Calculated properties

- Rb₂NiBr₅ in I4mm: r²SCAN net spin moment 0.12 μB per atom
- BiSb₃S₂Se₂Te₂ in Cm: r2SCAN+D3(BJ) density 6.111 g/cm³, mean nearest-neighbour (NN) spacing 2.832 angstrom, a-axis lattice constant 19.80 angstrom, b lattice parameter 4.092 angstrom, cell length c 7.092 angstrom, angle between the a and c axes of the conventional cell 96.08 deg